Computed values

## tetragonal CuMn₃N in P4̄m2
DFT-PBEsol results
net moment: 0.00 μB per atom

## monoclinic CoNiO₂ in P2/m, (100) in-plane biaxial strain of +1.6%
AM05 results
net moment: 0.00 μB per atom

## trigonal Ba₅Nb₂O₁₅V₂ in P3̄m1
DFT (r2SCAN) results
net moment: 0.00 μB per atom

## Eu2STe in P4/mmm
PW91 results
net moment: 3.49 μB per atom

## rhombohedral C₂FeMnO₆ in R3̄, (0001) in-plane biaxial strain of +3%
PBEsol+U results
net moment: 0.10 μB per atom

## cubic CrGeNbO₆Sr in F4̄3m
DFT-PBEsol results
net moment: 0.30 μB per atom

## VSn2 in P6422
PW91 results
net moment: 0.16 μB per atom

## tetragonal Al₂GeMn₂Pb in P4mm
DFT-PBE results
net moment: 0.55 μB per atom

## GdBiV2O8 in I-4m2
hybrid DFT (HSE06) results
net moment: 0.58 μB per atom

## Mn3PdN in Pm-3m, on the lattice of Mn3NiN
DFT (LDA) results
net moment: 0.00 μB per atom

## trigonal CoCuNi₂ in P3m1
DFT (LDA) results
net moment: 0.67 μB per atom

## tetragonal Co₂F₈Mg in I422
DFT (r2SCAN) results
net moment: 0.00 μB per atom